First-principles data

Task: estimate the TASK result for Cl substituting for Te (next to 4 Pb and 2 Sn) in Pb2Sn2SeTe3 (C2/m) (8.33% Cl).
Answer: calculated widest band gap in the vicinity of the Fermi level 0.925 eV and calculated HOMO-LUMO gap 0.000 eV

Q: What does DFT-HSE06 give for a neutral missing Y atom in Al<sub>2</sub>N<sub>4</sub>ScY (P2/m, No. 10) (supercell size: 32 atoms) (remark: doubtful: the moment doesn't fit the electron count, so bands are partly filled on this k-mesh)?
A: The calculated widest band gap in the vicinity of the Fermi level is 1.462 eV, the calculated HOMO-LUMO gap is 0.000 eV, the total spin magnetic moment of the cell is 2.5 Bohr magnetons and the max. atomic spin moment m<sub>s</sub> is 0.333 Bohr magnetons.